First-principles data

HSE06 hybrid DFT predicts that a sheet of PbAt2 (double layer, interlayer rotation 180°, At at the Pb top site) has an ionization potential of 6.25 eV.